1. Fr2Zn2Se3 (C2/m): r2SCAN+rVV10 shifted to the HSE06 gap refractive index at 589 nm (nearly perpendicular to the ab plane) 2.38, refractive index at 589 nm (at 3° from a) 2.50, refractive index at 589 nm (along b) 2.54
2. PrH2I (R-3m): r2SCAN+rVV10 shifted to the HSE06 gap refractive index at 589 nm (across c) 2.62, refractive index at 589 nm (along c) 2.46
3. NaTl2AlBr6 (P-3m1): r2SCAN+rVV10 shifted to the HSE06 gap refractive index at 589 nm (across c) 2.01, refractive index at 589 nm (along c) 1.95
4. TlH5P2O8 (C2/c): r2SCAN shifted to the HSE06 gap with spin–orbit coupling refractive index at 589 nm (at 40° from a) 1.61, refractive index at 589 nm (along b) 1.64, refractive index at 589 nm (at 28° from c) 1.65
5. CsBiMgSe3 (P21/m): r2SCAN shifted to the HSE06 gap with spin–orbit coupling refractive index at 589 nm (at 8° from c) 2.82, refractive index at 589 nm (nearly perpendicular to the bc plane) 3.44, refractive index at 589 nm (along b) 4.01
6. Ca(H2PO2)2 (C2/c): r2SCAN+rVV10 shifted to the HSE06 gap refractive index at 589 nm (at 25° from c) 1.58, refractive index at 589 nm (at 38° from a) 1.62, refractive index at 589 nm (along b) 1.64
7. C16H9ClO4 (P-1): r2SCAN+rVV10 shifted to the HSE06 gap refractive index at 589 nm (at 51° from b) 1.69, refractive index at 589 nm (at 25° from a) 1.87, refractive index at 589 nm (at 34° from c) 2.27
8. Na2Lu3(TeO3)4I3 (P2/c): r2SCAN shifted to the HSE06 gap refractive index at 589 nm (at 20° from a) 2.26, refractive index at 589 nm (at 20° from c) 2.29, refractive index at 589 nm (along b) 2.29